DFT results

- GaP/AlP on Al0.1875Ga0.8125P(001): HSE06 + spin-orbit coupling electron barrier from the first layer into the second -0.597 eV, hole barrier from the first layer into the second 0.604 eV, theoretical first layer's gap 2.206 eV, theoretical second layer's gap 2.213 eV; vs experimental value: the interface of AlP with GaP (zincblende): valence band offset 0.55 eV (GaP's edge is the higher)
- W3Pd deposited on Al2O3: r2SCAN (remark: a learned potential made the glass; this method failed a lab check: effective work function on HfO₂) effective work function 4.151 eV
- Pm-3m Ti3AlN(110)/C2/m AlWO4(20-1) stack: r2SCAN+rVV10 shortest distance across 2.11 Å, interface dipole -2.12 eV
- Pna21 CdP2(100)/P4/nmm SnO(001) stack: r2SCAN+rVV10 work of separation 0.47 J/m², shortest distance across 3.19 Å, interface dipole 0.38 eV
- PbHf0.75Sn0.25O3/BiYO3 (substrate: PbHf0.75Sn0.25O3(001)): a dielectric-dependent hybrid + spin-orbit coupling hole barrier from the first layer into the second -0.410 eV, theoretical first layer's gap 3.569 eV, theoretical second layer's gap 3.593 eV
- CaSi/diamond(111) contact: r2SCAN with HSE06 band edges (remark: this method failed its lab check) electron barrier 4.00 eV, hole barrier 1.30 eV
- S replacing N at the interface between In0.25Ga0.75N and the GaN(0001) substrate, 2.85 × 10¹⁴ atoms per square centimeter: HSE06 energy relative to the main interface site (in place of N, in the interior of GaN) 0.49 eV, energy relative to the main interface site (in place of N, in the first atomic layer of In0.25Ga0.75N) 0.00 eV, energy relative to the main interface site (in place of N, in the interior of In0.25Ga0.75N) 0.12 eV
- R-3m Bi(0001)/P-3m1 HfSe2(0001) stack: r2SCAN+rVV10 (remark: this method failed a lab check: work of separation) work of separation 0.33 J/m²
- P4/nmm PrOBr(001)/Fm-3m NiO(100) stack: r2SCAN+rVV10 work of separation 0.43 J/m², shortest distance across 2.99 Å, interface dipole -0.51 eV
- VSi2/H-terminated diamond(110) contact: r2SCAN with HSE06 band edges (remark: this method failed its lab check) electron barrier 4.98 eV, hole barrier 0.32 eV
- Pnma PtSi(011)/Cm B4C(010) interface: r2SCAN+rVV10 with HSE06 band edges (remark: this method failed a lab check: a barrier's change between two metals on one substrate) electron barrier 2.25 eV, hole barrier 1.54 eV
- F-43m LuNiSb(110) on Pm-3m LaAlO3(110): r2SCAN+rVV10 work of separation 1.24 J/m², shortest distance across 2.00 Å, interface dipole 0.53 eV
- Pnma BiF3(101) grown on R-3c Ba3W2O9(11-23): r2SCAN+rVV10 with HSE06 band edges valence offset (film less substrate) -1.02 eV
- Sn substituting for Al or In at the In0.5Al0.5As/InP(001) interface, 1.43 × 10¹⁴ atoms per square centimeter: r2SCAN energy relative to the main interface site (in place of In, in the interior of InP) 0.13 eV, energy relative to the main interface site (in place of In, in the seventh atomic layer of InP) 0.13 eV, energy relative to the main interface site (in place of In, in the third atomic layer of InP) 0.12 eV, energy relative to the main interface site (in place of In, in the first atomic layer of InP) 0.09 eV, energy relative to the main interface site (in place of In, in the second atomic layer of In0.5Al0.5As) 0.00 eV, energy relative to the main interface site (in place of Al, in the second atomic layer of In0.5Al0.5As) 0.10 eV
- Cmcm YGe3(010) on Fd-3m MgAl2O4(100): r2SCAN+rVV10 with HSE06 band edges (remark: this method failed a lab check: a barrier's change between two metals on one substrate) electron barrier 2.23 eV, hole barrier 5.04 eV
- NiP3/GaN(10-10) contact: r2SCAN interface energy 1.52 J/m²